According to RPBE//r2SCAN+rVV10, the reaction GaCl3(g) + H* → GaCl2* + HCl(g) (exchange with a surface group; the two bonds swap partners) at a surface Si atom on H-covered Si(111) (1.15 nm² cell) (remark: not checked against measurements) has an adsorption energy before reaction (negative if bound) of 0.11 eV, a reaction energy (from the separated reactants to the separated products) of 0.49 eV, a reaction energy (from the separated reactants to the adsorbed products, before desorption) of 0.64 eV and a desorption energy of the gaseous product of -0.15 eV.

At the HSE06-D3(BJ)//r2SCAN+rVV10 level, the reaction SiCl2(g) + H* → SiHCl2* (insertion in a surface bond) at a surface Si atom on 4H-polytype SiC(0001) covered by H (cell cross-section 0.98 nm² parallel to the surface) (remark: not checked against measurements) shows an adsorption energy before reaction (negative if bound) of -0.52 eV and a reaction energy (from the separated reactants to the product) of -1.56 eV.

At the rev-vdW-DF2//r2SCAN+rVV10 level, the reaction SiH4(g) + H* → SiH3* + H2(g) (exchange with a surface group; the molecule's Si atom gives one of its own H atoms to the leaving group, and takes the surface's) at a surface Ge atom on H/Ge(001)-(2×1) (cell cross-section 2.56 nm² parallel to the surface) (remark: not checked against measurements) shows an adsorption energy before reaction (negative if bound) of -0.19 eV, a reaction energy (from the separated reactants to the separated products) of -0.33 eV, a reaction energy (from the separated reactants to the adsorbed products, before desorption) of -0.35 eV and a desorption energy of the gaseous product of 0.02 eV.

According to r2SCAN+rVV10, the etch step (*Ge)2(*SiH)GeH + H2O2(g) → (*Ge)(*SiH)GeH(OH) + *Ge(OH) (H2O2 breaking the Ge-Ge back bond) on Si0.5Ge0.5(100)-(2×1), with one H on each dimer atom (1.22 nm² cell) (remark: not checked against measurements; one random arrangement of the alloy) has an adsorption energy before reaction (negative if bound) of -0.30 eV and a reaction energy (from the separated reactants to the product, at the best site found) of -2.92 eV.

According to rev-vdW-DF2//r2SCAN+rVV10, the etch step (*O)2SiF2 + CH3F(g) → (*O)SiF3 + *OCH3 (CH3F breaking the Si-O back bond) on a-SiO2 with 4.1 F atoms/nm² (central Si with r(Si–F) = 1.56, 1.58 Å and r(Si–O) = 1.60, 1.61 Å before reaction, scissile bond 1.61 Å, A_cell = 1.45 nm²) (remark: not checked against measurements; one patch of a glass that a learned potential made; one site of one small amorphous model; the surface is metastable, as it has a lower form) has an adsorption energy before reaction (negative if bound) of -0.29 eV and a reaction energy (from the separated reactants to the product) of -0.24 eV.

At the HSE06-D3(BJ)//r2SCAN+rVV10 level, the etch step *Si + *NH2 + HCl(g) → *Si-Cl + NH3(g) (HCl turning NH2 into NH3; once the site has reacted with 2 HCl) on pristine (0001) facet of β-phase Si3N4 (computational cell spanning 1.50 nm² in the surface plane) (remark: not checked against measurements; the surface is metastable, as it has a lower form) shows an adsorption energy before reaction (negative if bound) of -0.76 eV, a reaction energy (from the separated reactants to the separated products) of -0.07 eV, a reaction energy (from the separated reactants to the adsorbed products, before desorption) of -2.36 eV and a desorption energy of the gaseous product of 2.29 eV.